Simulation summary

We ran r2SCAN on r2SCAN+rVV10 geometries on a surface Si atom (bonded to 3 Si, and to O of the adsorbate; 2.4 Å below the adsorbate-free surface's top heavy atom) beside reacted MoO2Cl2 (split into Cl2MoO (on O) and O (on Si)) on OH-terminated Si(111) (one OH per surface Si atom) (at a coverage of 0.87/nm²) (remark: an idealized termination; other products may be lower) and found that its atoms-in-molecules (AIM) charge on Si in the ground state is 0.61 e and its Q_Bader of Si (final state, incl. core-hole charge) is -0.51 e.
We ran HSE06 on a Si-for-Al substitution next to a missing N atom in AlN (charge +1, spin 1/2, about Cs symmetry, nucleus: Si with 3 N at 1.79 to 1.80 Å, part of the defect and with the most spin) (remark: the isotropic part lacks core polarization) and found that its weakest principal silicon-29 hyperfine coupling is -644 MHz, its ²⁹Si hyperfine parameter A_2 (principal values ordered by magnitude) is -645 MHz and its largest-magnitude principal value of the ²⁹Si hyperfine tensor is -763 MHz.
We ran HSE06 on extra O atom at an interstitial site near the amorphous SiO2/amorphous InGaZnO4 interface (located 4.7 Å from interface 1 within a-InGaZnO4, at q = +2 bonded to 1 Ga + 1 In + 1 O, at q = -2 bonded to 2 Ga + 2 In) (remark: one site in one model; includes a wider rearrangement of the stack; the defect moves or rebonds away from this site; not converged with the cell's size; its depth differs with its charge; this method missed its lab check) and found that its effective correlation energy U_eff at charge state 0 is 1.70 eV.
When HF + Si(OH)3(Si(GeH3)2(SiH3)) → SiF(OH)3 + SiH(GeH3)2(SiH3) (in water) (undissociated solutes at 1 mol L⁻¹ in pure water, no explicit solvent molecules) is calculated with r2SCAN-D4/SMD//B3LYP-D4 (remark: checked against only a few measurements; the continuum hydrates HF too weakly), the reaction free energy at 25 °C is -146.1 kJ mol⁻¹.
When cleavage through a sheet of interstitial H in the (111) plane of cubic Rh [#225] (H sheet density 15.99 nm⁻² (1 per primitive in-plane cell), no net charge, cleaved between atomic layers 2.19 Å apart, then relaxed with H on the surface) is calculated with r2SCAN, the work function φ (of the face with H) is 5.25 eV.
We ran r2SCAN-D4//ωB97X-D3(BJ) on gaseous YEt2(OH) (name: diethyl(hydroxo)yttrium) (remark: not checked against measurements) and found that its IP_vert is 7.30 eV, its IP_ad (cation rearranges during geometry optimization) is 6.77 eV, its adiabatic electron affinity (rearranged anion) is 0.46 eV and its VDE (rearranged anion) is 0.79 eV.
When the P_S defect in freestanding single-layer 2H-MoS2 at −2% biaxial strain is calculated with r2SCAN+rVV10 + SOC (remark: such values missed their lab check), the E(0/−1) - E_VBM is 0.46 eV, the E_CBM - E(0/−1) is 1.46 eV and the position of the 0/-1 defect transition level relative to E_vac is -5.57 eV.
When the exit-channel complex of the gas-phase RhF6 + BCl3 → RhClF5 + BCl2F ligand exchange (quartet state) is calculated with r2SCAN-D4//ωB97X-D3(BJ) (remark: not checked against measurements), the enthalpy change from the free reactants at 298 K is -168.3 kJ mol⁻¹.
We ran r2SCAN on an In atom (bonded to 5 O; 3.72 Å from the defect) at an O vacancy (charge +2; the missing O was bonded to 3 In; nearest metals In at 2.0 Å, In at 2.1 Å, In at 2.2 Å, In at 3.4 Å and In at 3.6 Å) in amorphous In2O3 (remark: not checked against measurements; a learned potential made the glass; without the cell's charged background, about 0.2 eV higher per unit of positive charge; with the core hole its sign may differ) and found that its initial-state In 1s core-level binding energy shift relative to the In average in the defect-free film is -0.10 eV and its In 1s binding energy shift without final-state effects, relative to the same atom in the absence of the defect is -0.01 eV.
When the reaction Ru(dmbd)(CO)3* → Ru(dmbd)(CO)2* + CO* on Al/Ru-terminated RuAl(110) (dmbd: 2,3-dimethylbutadiene) is calculated with optB88-vdW//rev-vdW-DF2 (remark: the same calculation in rev-vdW-DF2 missed its lab check), the energy barrier for the surface reaction from the adsorbed initial state is 0.05 eV and the apparent activation energy relative to the gas-phase reactant is -2.77 eV.
We ran r2SCAN on diffusion of the pair of substitutional Ru and a vacancy on Al sites along the (112)[1-10] symmetric tilt grain boundary in θ-CuAl2 (remark: not checked against measurements; the defect's lowest form includes an antisite, and might come apart; a path might leave an antisite behind; a lower path may exist) and found that its [1-10] migration barrier is 2.55 eV, its [11-1] migration barrier is 2.55 eV, its excess migration barrier over bulk for the easiest direction is 1.37 eV and its migration barrier in the easiest direction minus the bulk's, plus the segregation energy is -1.19 eV.
We ran HSE06 on a single arsenic vacancy near the interface of fully strained In0.5Ga0.5As on (001)-oriented InP (0.8 Å into the In0.5Ga0.5As from interface 1, at a site bonded to 1 Ga + 3 In, Fermi level at the VBM of In0.5Ga0.5As, against grey As) (remark: one site in one model; not converged with the cell's size; not checked against measurements) and found that its defect formation energy E_f for q = -2 is 4.55 eV and its defect formation energy E_f for q = -3 is 5.79 eV.
We ran r2SCAN ΔSCF on r2SCAN+rVV10 geometries on an F atom (bonded to C; F-C 1.34 Å; one of 3 alike) of intact adsorbed hexafluoroacetylacetone (enol) on bare Mo(110) (coverage 0.89 per nm²) (remark: not checked against measurements) and found that its core-level F 1s binding-energy shift (relative to F bonded to C in gaseous Hhfac, F-C 1.35 Å, after adding the adsorbate-free surface's work function) is -2.09 eV, its initial-state part of the F 1s shift (relative to F bonded to C in gaseous Hhfac, F-C 1.35 Å, after adding the adsorbate-free surface's work function) is -0.22 eV and its final-state (screening) part of the F 1s shift (relative to F bonded to C in gaseous Hhfac, F-C 1.35 Å, after adding the adsorbate-free surface's work function) is -1.87 eV.
When an O atom (bonded to 2 Ga and 1 Zn at 1.79 to 2.20 Å) in amorphous gallium zinc oxide with an atomic Ga:Zn ratio of 5:1 (pristine, quenched model 3) is calculated with LAK on r2SCAN geometries (remark: such values missed their lab check; a learned potential made the glass), the NQCC C_Q for ¹⁷O is -4.82 MHz.
When a C-for-O substitution next to a C-for-O substitution in α-Al2O3 (charge -1, spin 1/2, about C1 symmetry, nucleus: Al with 5 O at 1.81 to 2.12 Å and 1 C at 1.99 Å, 1.99 Å from the atom with the most spin) is calculated with DD-PBE0 on HSE06 geometries (remark: the isotropic part lacks core polarization), the isotropic hyperfine parameter a for ²⁷Al is 13.4 MHz and the ²⁷Al dipolar hyperfine coupling b (A_∥ = a_iso + 2b) is 3.12 MHz.
When an Al-for-Si substitution next to a Mg-for-Si substitution in 4H-SiC (4H polytype, charge -1, spin 1, on the hexagonal site of Si and the quasi-cubic site of Si, about Cs symmetry, nucleus: C with 2 Si at 1.82 to 1.83 Å, 1 Al at 1.96 Å and 1 Mg at 2.13 Å, with the most spin) is calculated with PBEsol on HSE06 geometries, the ¹³C isotropic hyperfine parameter a_iso is 14.2 MHz, the dipolar part of the ¹³C hyperfine interaction, (A∥ − A_iso)/2 is 19.3 MHz and the net unpaired spin inside the atomic Voronoi polyhedron is 0.456 electrons.
When the aqueous cleavage of the Si-O bond of Si-OH at a corner of the cube Si8O12, whose other corners bear H (a cluster model of SiO2) by HF2⁻ (3 further explicit waters, etchant at 1 mol/L, associative path) is calculated with ωB97M-V/SMD//B3LYP-D4 (remark: this method missed its lab check), the in vacuo electronic energy contribution to the free energy of activation at 25 °C is -83.5 kJ mol⁻¹, the continuum solvation correction ΔΔG_solv to the free-energy barrier at 25 °C is 72.7 kJ mol⁻¹, the contribution of the zero-point energy change to the free energy of activation at 25 °C is 7.8 kJ mol⁻¹, the ΔH‡_thermal (25 °C, excl. ZPE) is -3.0 kJ mol⁻¹ and the activation entropy term −TΔS‡ at 25 °C is 63.6 kJ mol⁻¹.
When the reaction iPr-amd* → CH3CH(CH3)NCCH3* + CH3CH(CH3)N* on Al-terminated NiAl(100) (iPr-amd: N,N'-diisopropylacetamidinate) is calculated with harmonic transition-state theory on optB88-vdW//rev-vdW-DF2 (remark: the same calculation in rev-vdW-DF2 missed its lab check on barriers), the log10 k_f(200 °C) in s⁻¹ is 11.8, the log10 k_f(300 °C) in s⁻¹ is 11.9, the log10 k_f(400 °C) in s⁻¹ is 11.9 and the log10 of the reverse rate constant in s⁻¹ at 300 °C, per site at unit coverages is 4.4.
When the etch step (*O)3Si(OSi(CH3)3) + HF(g) + HF(g) → (*O)2SiF(OSi(CH3)3) + *OH + HF(g) (HF breaking the Si-O back bond, with a second HF as the proton's relay) on amorphous SiO2 with 2.1 OSiMe3 and 2.1 OH per nm² (at the Si that starts bonded to O at 1.60, O at 1.60, O at 1.66 and O at 1.66 Å, whose 1.66 Å bond breaks, 1.45 nm² cell) is calculated with HSE06-D3(BJ)//r2SCAN+rVV10 with a ωB97M-V cluster correction (remark: not checked against measurements; one patch of a glass that a learned potential made; one site of one small amorphous model; the reference surface relaxed to a lower form), the energy of co-adsorption of both molecules prior to reaction (exothermic negative) is -0.89 eV, the ΔE (separated reactants → separated products) is -0.78 eV and the final-state energy relative to the separated reactants (products still adsorbed) is -1.30 eV.
We ran LAK on r2SCAN geometries on a Ga atom (bonded to 5 O; 2.38 Å from the defect) at an O vacancy with two H 2.1 and 4.1 Å away (charge +2; as one H on metal and a hydroxyl; the missing O was bonded to 1 In and 2 Ga; the metals nearest to the vacant site are Ga at 2.4 Å, In at 2.5 Å, Ga at 2.6 Å, In at 3.2 Å and In at 3.3 Å) in amorphous 3:2:1 indium-gallium-zinc oxide (remark: such values missed their lab check; a learned potential made the glass) and found that its ⁷¹Ga quadrupole coupling C_Q (eQV_zz/h) is 9.8 MHz.
We ran rev-vdW-DF2 on the reaction H2* → 2 H* on Ru(0001) precovered with 1.3 cymene per nm² (1.59 nm² cell, cymene: p-cymene) (remark: this method missed its lab check on clean surfaces' barriers; any barrier to entering the layer is left out; the top lies below the separated reactants or products) and found that its apparent activation energy relative to the gas-phase reactant is -0.46 eV.
When interstitial H near the interfaces of ZrO2 over SiO2 on Si(001) (in amorphous ZrO2, 1.4 Å away from interface 3, the second interface between SiO2 and ZrO2, in charge state +1 bonded to 1 O, in charge state -1 to 2 Zr) is calculated with HISS (remark: one site in one model; one charge is only metastable; the H stays a proton, with its electrons on the stack's own atoms; the same calculation in HSE06 missed its lab check), the trap energy E_T − E_V for the +1/0 transition, referenced to the Si valence band is 1.51 eV.
When H3PO4-mediated Si–N bond cleavage in the Si(NH2)2(OH)-NHSiH3 cluster model of SiN_x in water (4 added explicit waters, c(etchant) = 1 mol/L, along the associative path) is calculated with ωB97M-V/SMD//B3LYP-D4 (remark: this method missed its lab check; probably overstates the barrier, as another protonated group would leave first; ωB97M-V's Si-N barriers are far below those from measured etch rates), the activation free energy at 25 °C (largest rise from the reactants or any earlier minimum) is 36.2 kJ mol⁻¹ and the base-10 logarithm of the per-bond Eyring rate in s⁻¹ at 25 °C and an etchant concentration of 1 mol L⁻¹ is 6.4.
When a Hf-for-Ge substitution next to a missing O atom in quartz-type GeO2 (charge +1, spin 1/2, about C1 symmetry, nucleus: O with 2 Ge at 1.73 to 1.77 Å, 1.77 Å from the atom with the most spin) is calculated with HSE06 (remark: this charge is never the stable one), the p-orbital spin population in the atom's PAW sphere is 0.056 electrons.